First-principles data

Calculations on SrAg2TeSe (space group P3m1) with r2SCAN+rVV10 yield a ratio of bulk to shear moduli (K/G) of 4.45, a longitudinal speed of sound of 3.21 km s⁻¹, a transverse sound velocity of 1.33 km s⁻¹, a Debye velocity of 1.51 km s⁻¹, a Debye characteristic temperature of 151 K and an amorphous limit of the lattice thermal conductivity of 0.37 W/(m·K).
Calculations on NdTbH2I4 (space group P-6m2) with r2SCAN+rVV10 (remark: 4f levels left out) yield a convex hull distance ΔE_hull of 4 meV atom⁻¹, a mass per unit volume of 6.13 g/cc and a heat of formation with spin-orbit effects included of -1.408 eV atom⁻¹.
Calculations on ZrH2Se (space group R3m, no. 160) with r2SCAN yield an effective mass of conduction electrons within the a–b plane of 0.46 m_e and an electron effective mass along c of 0.81 m_e.
With r2SCAN+rVV10, we obtain for Pd2Te3Se (space group C2/m) a ΔE_f of -0.27 eV atom⁻¹.
With r2SCAN, we obtain for Pt5ZnBi (space group P4/mmm) a N(E_F) including spin-orbit coupling of 0.51 per eV per atom.
With r2SCAN, we obtain for Al5P3Se3 (space group Pmm2, no. 25) an atomic volume of 22.5 Å³ per atom.
With r2SCAN, we obtain for RuIrGe2 (space group Pmc21) a bare plasma frequency ω_pl of 2.88 eV, a v_F,rms of 4.02 ×10⁵ m/s, a product of resistivity and mean free path of 24.6 ×10⁻¹⁶ Ω m², a lowest free-carrier plasma energy of 2.44 eV, a Drude plasma energy (maximum over directions) of 3.58 eV and an electrical resistivity times electron mean free path (ρ·λ) for transport along the best axis of 15.6 ×10⁻¹⁶ Ω m².
Calculations on Cu3SnP7 (space group P21/m) with r2SCAN yield an atomic volume of 17.6 Å³ per atom.
Calculations on PdSb2S4 (space group P2_1/c, no. 14) with r2SCAN+rVV10 yield a CB effective mass m_n* within the layers of 0.76 m_e, an electron density-of-states effective mass of 2.1 m_e, an effective density of states in the conduction band at 300 K of 7.9e+19 cm⁻³, a CB1–CB2 separation of 0.13 eV, a m_h of 0.54 m_e and an in-plane hole mass of 0.45 m_e.
Calculations on TcRb2Br5F (space group I4mm, no. 107) with r2SCAN+rVV10 shifted to the HSE06 gap yield a static refractive index n(0) of 1.93, a high-frequency dielectric constant of 3.74, an index of refraction n for 589 nm light of 2.03, a long-wavelength birefringence of 0.126, a 589 nm birefringence of 0.166 and an Abbe value of 11.
Calculations on InCdBiBr6 (space group P-31c, no. 163) with r2SCAN+rVV10 yield an electric field gradient V_zz at Bi of 1.61 ×10²¹ V/m², a Bi quadrupolar asymmetry parameter η_Q of 0.00, a Bi NQCC (absolute value) of 16.4 MHz, a highest zero-field quadrupole resonance frequency of the Bi nuclei of 2.73 MHz, an electric field gradient V_zz at Cd of -0.42 ×10²¹ V/m² and a Cd quadrupolar asymmetry parameter η_Q of 0.00.
With r2SCAN, we obtain for InAuAgBa (space group R3m, no. 160) a Ba 5d projected DOS at the Fermi level (states/eV per Ba atom) of 0.59, an Ag 4d projected DOS at the Fermi level (states/eV per Ag atom) of 0.063, an Au 5d projected DOS at the Fermi level (states/eV per Au atom) of 0.097, an In 5s projected DOS at the Fermi level (states/eV per In atom) of 0.048 and an In 5p projected DOS at the Fermi level (states/eV per In atom) of 0.99.